At the perturbation theory (r2SCAN) level, Na3HTe in Pm-3m, no. 221 (temperature: 900, bands: hse06, carriers: holes, doping: 19) shows an ε_∞ (AMSET input) of 4.2.